Simulation summary

Compound, Symmetry, Theory, Remark, Enthalpy of formation [eV/atom]
BeCu2SiS4, "Aem2, no. 39", HSE06 hybrid DFT, -, -0.74
Sc4Ag2LiAl, R-3m, DFT-LDA, doubtful: it includes the strain energy of another functional's geometry, -0.22
InAlTe2, "R3m, no. 160", r2SCAN meta-GGA, -, -0.36
Mg5FeNi2O8, "P4/mmm, no. 123", OFR2, not the ground state; doubtful: it includes the strain energy of another functional's geometry, -2.06